Computed values

Crystal  Space group  Case  Method  Remark  Result
MgCa$_{4}$Te$_{5}$  Immm  -  r2SCAN  -  energy of formation -1.72 eV per atom
InGa2AsSb2  Pm  neutral As vacancy (next to 4 Ga), 24-atom cell  HSE06  -  theoretical gap between filled and empty levels 0.000 eV
ordered Zr$_{0.5}$Ti$_{0.5}$Te$_{3}$  P$\bar{1}$  -  r2SCAN+D3(BJ)  -  mean distance from Ti to its 8 nearest neighbours 2.931 Å
AlGa$_{6}$As$_{4}$Sb$_{3}$  Cm  point defect $\mathrm{V_{Sb}}^{0}$ (site 3 of 3), supercell of 42 atoms  PBEsol  doubtful  net spin moment of the cell 0.178 μB; largest spin moment on one atom 0.018 μB